Computed values

| formula | system | functional | remark | result |
|---|---|---|---|---|
| bare β-Si3N4(0001) | reaction Ti(NMe2)3* → Ti(NMe2)2* + NMe2* (further dissociation; following Ti(NMe2)4 → Ti(NMe2)3* + NMe2*; the grafted Ti is bonded to three N of the surface), 1.50 nm² cell | r²SCAN+rVV10 | the initial surface has a lower form | zero-point correction to the reaction energy -0.05 eV |
| OH-terminated α-cristobalite SiO2(101), 4.9 single SiOH/nm² | reaction O-Mn(iPr-amd)* + NH3 → O-Mn(NH2)* + HiPr-amd (co-reactant's ligand exchange; following O-H* + Mn(iPr-amd)2 → O-Mn(iPr-amd)* + HiPr-amd; the grafted Mn is bonded to one O and one OH of the surface; iPr-amd = N,N'-diisopropylacetamidinato), 1.63 nm² cell | r²SCAN+rVV10 | other bonds change too | zero-point energy correction to the reaction energy from the separated reactants to the separated products 0.20 eV |